{"compound": "PdCo2La2P4", "space_group": "P-4m2", "method": "DFT-r2SCAN", "PDOS(EF) of lanthanum 5d orbitals per eV per atom of La": 0.25, "PDOS(EF) of lanthanum 4f orbitals per eV per atom of La": 0.077, "PDOS(EF) of cobalt 3d orbitals per eV per atom of Co": 0.51, "PDOS(EF) of palladium 4d orbitals per eV per atom of Pd": 0.25, "PDOS(EF) of phosphorus 3p orbitals per eV per atom of P": 0.21}
{"compound": "Cs4SrSn3Se9", "space_group": "R3", "method": "r2SCAN+rVV10", "Sr-site Vzz [×10²¹ V/m²]": -1.11, "asymmetry parameter η of the Sr EFG tensor": 0.00, "magnitude of CQ(Sr) [MHz]": 8.20, "highest Sr NQR frequency [MHz]": 1.37, "Sn-site Vzz [×10²¹ V/m²]": 9.83, "asymmetry parameter η of the Sn EFG tensor": 0.85}
{"compound": "UCu2Sr2S5", "space_group": "C2/m", "method": "DFT-r2SCAN", "net magnetic moment μ [Bohr magnetons per atom]": 0.20}
{"compound": "Bi2SrS4", "space_group": "Pnma", "method": "r2SCAN shifted to the HSE06 gap + spin-orbit coupling", "static refractive index n(0)": 3.23, "electronic contribution to the dielectric constant": 10.5, "real part of the complex refractive index at 589 nm": 3.96, "optical anisotropy Δn in the long-wavelength limit": 0.186, "refractive-index anisotropy at 589 nm": 0.384, "direct absorption edge (α = 1 μm⁻¹) [eV]": 1.51}
{"compound": "PtAgO2", "space_group": "P2/m", "method": "r2SCAN shifted to the HSE06 gap", "static refractive index n(0)": 2.81, "electronic contribution to the dielectric constant": 7.90, "real part of the complex refractive index at 589 nm": 3.27, "optical anisotropy Δn in the long-wavelength limit": 0.192, "refractive-index anisotropy at 589 nm": 0.309, "direct absorption edge (α = 1 μm⁻¹) [eV]": 1.96}
{"compound": "AlNb2Zr", "space_group": "P4/mmm", "method": "DFT-r2SCAN", "D(EF) [per eV per atom]": 0.97}
{"compound": "ZnPdDy", "space_group": "P-62m", "method": "DFT-r2SCAN", "spectral reflectance R(λ) at 450 nm [%]": 47, "spectral reflectance R(λ) at 550 nm [%]": 48, "spectral reflectance R(λ) at 633 nm [%]": 60, "spectral reflectance R(λ) at 650 nm [%]": 61}
{"compound": "Ba(AsF6)F", "space_group": "P-1", "method": "DFT-r2SCAN", "incompressibility [GPa]": 31}
{"compound": "Rh2Sr5", "space_group": "C2/c", "method": "DFT-r2SCAN", "Rh-site Vzz [×10²¹ V/m²]": 1.69, "asymmetry parameter η of the Rh EFG tensor": 0.98}
{"compound": "CaCu3P4O14", "space_group": "P2_1/c", "method": "r2SCAN shifted to the HSE06 gap", "static refractive index n(0)": 1.71, "electronic contribution to the dielectric constant": 2.91, "real part of the complex refractive index at 589 nm": 1.73, "optical anisotropy Δn in the long-wavelength limit": 0.055, "refractive-index anisotropy at 589 nm": 0.061, "Abbe number": 38}
{"compound": "Re3Dy2Si5", "space_group": "P4/mnc", "method": "DFT-r2SCAN", "D(EF) [per eV per atom]": 0.36}
{"compound": "Co4VTi5", "space_group": "P4/mmm", "method": "DFT-r2SCAN", "cell volume per atom [A^3/atom]": 13.7}